Q: What does PET-OMat-S+D3(BJ) (machine-learned potential) give for ordered MoSe1.5Te0.5 (space group P-3m1) (ordered P-3m1 structure with 6% unlike-atom pairs)?
A: The average volume per atom is 20.9 Å^3/atom.

Task: estimate the MACE-MPA-0 (machine-learned potential) result for LiBSe2 (space group P3m1).
Answer: average volume per atom 18.8 Å^3/atom